DFT results

- Pd3Au7 (space group C2/m, No. 12): r²SCAN+SOC density of electronic states g(E) within roughly 0.4 eV on either side of the Fermi level 0.376 states/eV per atom
- Pt5In (space group P-62m, No. 189), substitutional cobalt on the platinum site (CoPt) (next to 3 In and 9 Pt), with 6.67% cobalt: DFT-r2SCAN density of electronic states g(E) within roughly 0.4 eV on either side of the Fermi level 0.754 states/eV per atom, near-EF spin polarization -13.28 %, total magnetic moment per cell 3.358 μ_B, maximum spin magnetic moment on a single atom 2.313 μ_B
- TaW3S7Te (space group P3m1, No. 156): DFT (LDA) density of electronic states g(E) within roughly 0.4 eV on either side of the Fermi level 0.208 states/eV per atom
- BaZnGa (space group P6_3/mmc, No. 194): r²SCAN+SOC density of electronic states g(E) within roughly 0.4 eV on either side of the Fermi level 0.777 states/eV per atom
- La6P5S (space group C2/m, No. 12), substitutional yttrium on the lanthanum site (YLa) (site 2 of 2), 1/18 substitution: DFT-PBEsol density of electronic states g(E) within roughly 0.4 eV on either side of the Fermi level 0.206 states/eV per atom
- MnCo3Al2 (space group P-3m1, No. 164): HISS density of electronic states g(E) within roughly 0.4 eV on either side of the Fermi level 0.457 states/eV per atom, near-EF spin polarization -51.06 %, maximum spin magnetic moment on a single atom 3.774 μ_B
- La8Rh3Co (space group R-3m, No. 166): r²SCAN+SOC density of electronic states g(E) within roughly 0.4 eV on either side of the Fermi level 0.936 states/eV per atom
- Mn3Co4Si (space group I4/mmm, No. 139), substitutional germanium on the silicon site (GeSi), 1/4 substitution: DFT-r2SCAN density of electronic states g(E) within roughly 0.4 eV on either side of the Fermi level 0.577 states/eV per atom, near-EF spin polarization 64.08 %, total magnetic moment per cell 52.01 μ_B, maximum spin magnetic moment on a single atom 3.228 μ_B
- Ta5Nb3C8 (space group P4/mmm, No. 123): DFT-HSE06 density of electronic states g(E) within roughly 0.4 eV on either side of the Fermi level 0.279 states/eV per atom
- ZrNi2Al5 (space group I4/mmm), W substituting for Zr, 1 in 5: M06-SX density of electronic states g(E) within roughly 0.4 eV on either side of the Fermi level 0.169 states/eV per atom
- Fe5Al4Si (space group P4/mmm, No. 123): DFT-r2SCAN density of electronic states g(E) within roughly 0.4 eV on either side of the Fermi level 0.754 states/eV per atom, near-EF spin polarization -51.56 %, maximum spin magnetic moment on a single atom 1.018 μ_B
- NbPtSi (space group Pnma), Co substituting for Pt, 25% Co: M06-SX density of electronic states g(E) within roughly 0.4 eV on either side of the Fermi level 0.302 states/eV per atom
- Sr5Ag2Zn (space group Fmmm, No. 69): TM density of electronic states g(E) within roughly 0.4 eV on either side of the Fermi level 0.820 states/eV per atom
- TaNbMoP3 (space group P3m1, No. 156): DFT (LDA) density of electronic states g(E) within roughly 0.4 eV on either side of the Fermi level 0.367 states/eV per atom
- Ca2FePbO6 (space group P2_1/c, No. 14), substitutional sodium on the calcium site (NaCa), 1/8 substitution: DFT-PBEsol (remark: not the ground state; doubtful: the cell isn't fully relaxed) density of electronic states g(E) within roughly 0.4 eV on either side of the Fermi level 0.325 states/eV per atom, near-EF spin polarization -54.07 %, total magnetic moment per cell 10.19 μ_B, maximum spin magnetic moment on a single atom 2.081 μ_B
- TaSi2 (space group P3112), Sn substituting for Si, 1 in 18: DFT-PBEsol density of electronic states g(E) within roughly 0.4 eV on either side of the Fermi level 0.311 states/eV per atom
- Mg2Pd5PtB (space group I4mm, No. 107): DFT (LDA) density of electronic states g(E) within roughly 0.4 eV on either side of the Fermi level 0.504 states/eV per atom
- MgZnAl (space group P31m, No. 157), neutral zinc vacancy defect (VZn) (next to 6 Al and 3 Mg), 27-atom supercell: DFT-r2SCAN density of electronic states g(E) within roughly 0.4 eV on either side of the Fermi level 0.339 states/eV per atom
- HfZr3Bi4 (space group Pmmn, No. 59), substitutional tantalum on the hafnium site (TaHf), 1/4 substitution: DFT-r2SCAN density of electronic states g(E) within roughly 0.4 eV on either side of the Fermi level 0.547 states/eV per atom
- MgCu6Zn6 (space group P6/mmm, No. 191), neutral magnesium-on-zinc antisite defect (MgZn) (15-fold site), 39-atom supercell: DFT (LDA) density of electronic states g(E) within roughly 0.4 eV on either side of the Fermi level 0.281 states/eV per atom
- ScPt2Ag (space group I4/mmm, No. 139), substitutional tantalum on the scandium site (TaSc), 1/8 substitution: DFT-r2SCAN density of electronic states g(E) within roughly 0.4 eV on either side of the Fermi level 0.347 states/eV per atom
- La2Fe2GeSi (space group P4mm, No. 99), substitutional aluminum on the silicon site (AlSi), 1/4 substitution: DFT-HSE06 density of electronic states g(E) within roughly 0.4 eV on either side of the Fermi level 0.653 states/eV per atom
- CaPt7Sb2P2 (space group I4/mmm, No. 139), neutral antimony vacancy defect (VSb), 24-atom supercell: r²SCAN+SOC (remark: doubtful: the average over energy may be far from the value at the Fermi level itself, and can even change the other way) density of electronic states g(E) within roughly 0.4 eV on either side of the Fermi level 0.353 states/eV per atom
- Ca2Au4Ga3Sn (space group P-4m2, No. 115), neutral calcium vacancy defect (VCa), 30-atom supercell: r²SCAN+SOC density of electronic states g(E) within roughly 0.4 eV on either side of the Fermi level 0.376 states/eV per atom